Simulation summary

Formula	Symmetry	System	Functional	Surface energy σ [J m⁻²]
InAlPAs(11-20) slab	R3m, #160	12.2 Å thick	DFT-PBEsol	0.63